Calculated properties

We ran EAM (force field) on Pt5PdCo2 in I4/mmm (-1.2% uniaxial strain along [001]) and found that its uniaxial stress, positive in tension is -1.772 GPa. We ran DFT-LDA on AlBN2 in Pm (+1% uniaxial strain along [100]) and found that its uniaxial stress, positive in tension is 1.443 GPa. When Hf2BiNaO6 in R3 (+3% uniaxial strain along [11-20], other dimensions held) is calculated with r2SCAN meta-GGA, the uniaxial stress, positive in tension is 6.540 GPa. When Ir2Mn in Cmmm (+1.2% uniaxial strain along [010]) is calculated with r2SCAN meta-GGA (remark: doubtful: two programs disagree under PBEsol), the uniaxial stress, positive in tension is 3.549 GPa. When CdAs2 in I4_122 (-0.75% uniaxial strain along [110]) is calculated with TM, the uniaxial stress, positive in tension is -0.476 GPa. When AcNaSbH in P-6m2 (+2% uniaxial strain along [0001], other dimensions held) is calculated with SevenNet-l3i5+D3(BJ) (machine-learned potential), the uniaxial stress, positive in tension is 1.922 GPa. We ran DFT (PBEsol) on GaAu2Mn in Fm-3m (+2.4% uniaxial strain along [110]) (remark: doubtful: the k-mesh, or the interpolation on it, may be too coarse) and found that its uniaxial stress, positive in tension is 0.517 GPa. When TaLaBa2O6 in R-3 (+0.8% uniaxial strain along [1-100]) is calculated with r2SCAN meta-GGA (remark: doubtful: the cells may differ in a second way, such as a distortion that only some of them made, so their differences needn't come from the stated change), the uniaxial stress, positive in tension is 0.643 GPa. When Zn2Mg3Te5 in I-4m2 (+2.25% uniaxial strain along [001], other dimensions held) is calculated with mBEEF, the uniaxial stress, positive in tension is 1.386 GPa.